Calculated properties

Q: What does r²SCAN+rVV10 give for a neutral N atom on Si's site in Si(001)-(2×1)-H surface with the in-plane lattice strained +1.5% from its unstrained value (2.44 nm² cell) (remark: this method missed its lab check; includes a rearrangement of the surface; the dopant has lost some of that site's bonds)?
A: The E$_{seg}$(9→2), negative = favourable is -0.99 eV.

Task: estimate the RPBE//r²SCAN+rVV10 result for a neutral S atom on Si's site in Si(001)-(2×1)-H surface with the in-plane lattice strained −1.5% from its unstrained value (2.29 nm² cell) (remark: r2SCAN+rVV10 missed its lab check; the dopant has lost some of that site's bonds).
Answer: E$_{seg}$(9→2), negative = favourable -0.14 eV